Formula  System  Method  Remark  Isotropic ¹³C hyperfine coupling a [MHz]  Axial ¹³C hyperfine coupling b (A∥ = a + 2b) [MHz]  Net spin on the atom (in its Voronoi cell) [electrons]
4H-SiC  B-Ge pair (BC–GeSi), 4H polytype, charge 0, spin 1/2, on the hexagonal site of Si and the quasi-cubic site of C, about C1 symmetry, nucleus: C with 4 Si at 1.89 Å, 6.2 Å from the atom with the most spin  PBEsol on HSE06 geometries  -  3.74  6.45  0.057
cubic diamond (C)  Mg-N pair (MgC–NC), charge 0, spin 1/2, about Cs symmetry, nucleus: C with 4 C at 1.48 to 1.55 Å, 1.48 Å from the atom with the most spin  PBEsol on HSE06 geometries  not a gapped ground state in this method  -10.1  1.48  0.006